When Al2Lu [Fd-3m, cubic] (Al-rich by 0.2 at.%) is calculated with r2SCAN + dilute-defect thermodynamics (remark: this method missed its lab check on diffusion in compounds; a lower path may exist), the effective activation energy at 300 °C of diffusion by the Lu interstitial, formation plus migration is 7.57 eV.